Calculated properties

Within r²SCAN shifted to the HSE06 gap, monoclinic Ag2O10P2U in C2/m is found to have a refractive index at 589 nm (nearly perpendicular to the bc plane) of 1.96, a refractive index at 589 nm (along b) of 2.80 and a refractive index at 589 nm (at 3° from c) of 2.96. Within r²SCAN+rVV10 shifted to the HSE06 gap, triclinic C6H14Cl4N2Pd in P-1 is found to have a refractive index at 589 nm (at 45° from b) of 1.77, a refractive index at 589 nm (at 26° from a) of 1.78 and a refractive index at 589 nm (at 50° from c) of 1.86. trigonal K2PbSb2Sn in P3m1 was studied in r²SCAN+rVV10 shifted to the HSE06 gap, where its refractive index at 589 nm (across c) equals 3.76 and its refractive index at 589 nm (along c) equals 4.38. Within r²SCAN shifted to the HSE06 gap, monoclinic LiYbP4O12 (lithium ytterbium tetraphosphate) in C2/c is found to have a refractive index at 589 nm (along b) of 1.54, a refractive index at 589 nm (nearly perpendicular to the bc plane) of 1.55 and a refractive index at 589 nm (at 9° from c) of 1.57. Within r²SCAN+rVV10 shifted to the HSE06 gap, C10H8CdN2O2S2 in P21/c is found to have a refractive index at 589 nm (at 11° from a) of 1.80, a refractive index at 589 nm (along b) of 2.12 and a refractive index at 589 nm (at 33° from c) of 2.24. triclinic BaBi2F12 in P1 was studied in r²SCAN+rVV10 shifted to the HSE06 gap, where its refractive index at 589 nm (at 25° from c) equals 1.59, its refractive index at 589 nm (at 12° from b) equals 1.61 and its refractive index at 589 nm (at 45° from a) equals 1.62. monoclinic AlBLi2O4 in P21/c was studied in r²SCAN shifted to the HSE06 gap, where its refractive index at 589 nm (at 41° from a) equals 1.54, its refractive index at 589 nm (along b) equals 1.56 and its refractive index at 589 nm (at 47° from c) equals 1.59. orthorhombic BaCr2La2O9Ti in Cmmm was studied in r²SCAN+U shifted to the HSE06 gap, where its refractive index at 589 nm (along a) equals 2.33, its refractive index at 589 nm (along b) equals 2.35 and its refractive index at 589 nm (along c) equals 2.31. Within r²SCAN shifted to the HSE06 gap, monoclinic AlGe2NdO7 in P21/c is found to have a refractive index at 589 nm (at 56° from a) of 1.80, a refractive index at 589 nm (at 28° from c) of 1.81 and a refractive index at 589 nm (along b) of 1.85. Within r²SCAN shifted to the HSE06 gap, orthorhombic CaCuS2ScTe in Cmcm is found to have a refractive index at 589 nm (along a) of 3.12, a refractive index at 589 nm (along b) of 2.96 and a refractive index at 589 nm (along c) of 3.59. hexagonal Ba3O9Te2 in P63/mmc was studied in r²SCAN shifted to the HSE06 gap, where its refractive index at 589 nm (across c) equals 1.92 and its refractive index at 589 nm (along c) equals 1.91. Within r²SCAN+rVV10 shifted to the HSE06 gap, Na6Sn2Se7 in C2/c is found to have a refractive index at 589 nm (at 47° from c) of 2.34, a refractive index at 589 nm (along b) of 2.44 and a refractive index at 589 nm (at 32° from a) of 2.50. Within r²SCAN shifted to the HSE06 gap, Rb4B9S9 in P-1 is found to have a refractive index at 589 nm (at 5° from a) of 1.98, a refractive index at 589 nm (at 38° from b) of 1.99 and a refractive index at 589 nm (at 40° from c) of 2.01. Within r²SCAN+rVV10 shifted to the HSE06 gap, monoclinic C3H8NO6PZn in P21/c is found to have a refractive index at 589 nm (along c) of 1.58, a refractive index at 589 nm (along b) of 1.61 and a refractive index at 589 nm (along a) of 1.62. monoclinic C11H11ClNO5Re in Pc was studied in r²SCAN+rVV10 shifted to the HSE06 gap, where its refractive index at 589 nm (at 15° from a) equals 1.83, its refractive index at 589 nm (along b) equals 1.89 and its refractive index at 589 nm (at 29° from c) equals 1.95. Within r²SCAN+rVV10 shifted to the HSE06 gap, monoclinic Br4PbSr in P2/m is found to have a refractive index at 589 nm (along a) of 1.97, a refractive index at 589 nm (along c) of 2.06 and a refractive index at 589 nm (along b) of 2.06.